{"formula": "α-cristobalite SiO2(101) surface with 4.9 single silanol groups/nm²", "case": "reaction Sn-O-H* + AlMe3 → Sn-O-AlMe2* + CH4 (next cycle's ligand exchange; following O-H* + SnCl4 → O-SnCl3* + HCl and then O-SnCl3* + H2O → O-SnCl2(OH)* + HCl and then O-SnCl2(OH)* + H2O → O-SnCl(OH)2* + HCl and then O-SnCl(OH)2* + H2O → O-Sn(OH)3* + HCl; the grafted Sn is bonded to one O and one OH of the surface), calculated in a cell of 1.63 square nanometers", "xc": "HSE06-D3(BJ)//r2SCAN+rVV10", "remark": "not checked against measurements; the starting surface has a lower form", "adsorption energy prior to reaction (negative values indicate binding) [eV]": -1.35, "ΔE from infinitely separated reactants to infinitely separated products [eV]": -2.42, "reaction energy ΔE at the best site sampled, with reactants and products at infinite separation [eV]": -2.53, "net energy change for adsorption plus surface reaction, starting from separated reactants and excluding product desorption [eV]": -2.64, "energy change on desorption of the product molecule (adsorbed → gas) [eV]": 0.22}
{"formula": "amorphous indium gallium oxide with an atomic In:Ga ratio of 1:1", "case": "In atom (bonded to 5 O; 3.96 Å from the defect) at interstitial H (charge -1; as H on metal; nearest metals Ga at 1.7 Å, In at 1.9 Å, Ga at 2.9 Å, Ga at 3.0 Å and In at 3.5 Å)", "xc": "HSE06 on r2SCAN geometries", "remark": "such values missed their lab check, which had only other elements; a learned potential made the glass; usually not the lowest form at this charge", "¹¹⁵In NMR quadrupolar coupling parameter C_Q [MHz]": 303}
{"formula": "the second intermediate in the aqueous cleavage of the Si-O bond of Si(CH2CH2CF3)(OH)2-OSiH3 (a cluster model of a low-k film or a silane's monolayer) by HF", "case": "3 further explicit waters, etchant at 1 mol/L, associative path; at this point: adduct", "xc": "ωB97M-V/SMD//B3LYP-D4", "Si-O WBO (bond to leaving group)": 0.32, "intrinsic atomic orbital (IAO) charge on the Si center [e]": 1.84, "IAO atomic charge on the departing O atom [e]": -0.85, "Wiberg bond index (WBI) for the new Si-F bond": 0.52}
{"formula": "hexagonal Al1 C1 Ti2", "sg": "P6_3/mmc", "case": "N at a vacancy trap on the C sublattice, N adjacent to 6 Ti", "xc": "r2SCAN", "remark": "not checked against measurements", "binding energy Eb between the vacancy and the N interstitial (zero-point vibrations omitted, positive if binding is favourable) [eV]": 4.01, "ZPE-corrected binding energy of interstitial nitrogen to the vacancy (positive for attraction) [eV]": 4.01}
{"formula": "free-standing (100) slab of polar orthorhombic (Pca21) HfO2 with 6 cation layers", "case": "polar axis along c, 1 O replaced by NH on each surface per 25 Å² cell", "xc": "r2SCAN on r2SCAN+rVV10 geometries", "remark": "not checked against measurements; the bare film is only metastable", "formation energy per NH replacing one O of the pristine slab, using NH3 and producing H2O (negative if favorable) [eV]": 1.056}
{"formula": "amorphous In-Ga-Zn oxide (In:Ga:Zn = 1:3:6)", "case": "O atom (neighbours Ga at 1.81 Å (which has 4 O), Zn at 1.90 Å (4 O), Zn at 1.97 Å (4 O); 2.46 Å from the defect) at an O vacancy (charge 0; the missing O was bonded to 2 Ga and 2 Zn; nearest metals Ga at 1.5 Å, Zn at 1.6 Å, Zn at 2.3 Å, Ga at 2.7 Å and Ga at 3.5 Å)", "xc": "LAK with a full core hole on r2SCAN geometries", "remark": "such values missed their lab check; a learned potential made the glass", "O K-edge absorption onset shift relative to the same atom without the defect [eV]": -0.35, "shift in the center of gravity of the O K-edge absorption relative to the same atom without the defect [eV]": -0.13}
{"formula": "one excess W atom in hydrogenated a-Si with 10% H", "case": "charge state 0, ground-state site in each structural model, averaged over models", "xc": "r2SCAN", "remark": "this method missed its lab check; a learned potential made the glass", "first-neighbour distance of the W atom [Å]": 2.19}
{"formula": "molybdenite (MoS2)", "sg": "P6_3/mmc", "case": "Se(S)-C(S), 2H polytype, at the measured lattice, charge 0, atom: Se with 3 Mo at 2.55 Å, 1 C at 2.63 Å and 6 S at 3.22 Å, part of the defect", "xc": "PBEsol ΔSCF on r2SCAN geometries", "remark": "such values missed their lab check, which had only other elements", "Se 3d XPS chemical shift vs. Se on the S site (q = 0) [eV]": -0.01}